## H₃CO–Si–O–Si–SH dimer under +1.5% strain
VASP (PBE, half hole) results
O 1s core-level shift: 0.06 eV
Si 2p chemical shift for the right-hand atom: 1.32 eV

## H₂N–Si–Si–OCH₃ surface dimer
VASP (PBE, half hole) results
O 1s core-level shift: -0.18 eV
Si 2p XPS shift of the left-hand atom: 0.61 eV